DFT results

At the DFT (r2SCAN) level, the (001) facet of CuMn3PbPd5 [P4/mmm] (remark: on the Pd side of (001), S next to Pd, H to Mn and Pd) shows a r²SCAN co-adsorption energy of adjacent H2S fragments of -1.15 eV.
According to DFT (r2SCAN), the (0001) facet of NiP4W2 [R-3m] (remark: on (0001), next to P) has a r²SCAN co-adsorption energy of adjacent H2S fragments of -1.75 eV.
According to DFT (r2SCAN), the (010) facet of PbPt3Sb2 [Cmcm] (remark: on (010), nearest to Pt and Sb) has a r²SCAN co-adsorption energy of adjacent H2S fragments of -0.23 eV.
According to DFT (r2SCAN), the (011) surface of NiIrGe3 [Pnma] (remark: on (011), S next to Ge, H to Ir) has a r²SCAN co-adsorption energy of adjacent H2S fragments of -0.94 eV.
According to DFT (r2SCAN), the (0001) facet of CoSn-type InNi (remark: on the Ni3In side of (0001), next to Ni) has a r²SCAN co-adsorption energy of adjacent H2S fragments of -2.40 eV.
According to DFT (r2SCAN), the (0001) facet of CoNi2 [P-3m1] (remark: on (0001), next to Ni) has a r²SCAN co-adsorption energy of adjacent H2S fragments of -1.53 eV.